Simulation summary

We ran r2SCAN on Ga_In–V_In in cubic In2O3 (6-fold O-coordinated In site (mean distance 2.19 Å) and 6-fold O-coordinated In site (mean distance 2.19 Å), total magnetic moment 1 μB for q = 0 and 0 μB for q = -1) (remark: a lower electronic state was found; the host also self-traps holes; such barriers missed their lab check, and real ones can be far lower) and found that its Marcus capture barrier (hole capture at charge -1) is 0.03 eV.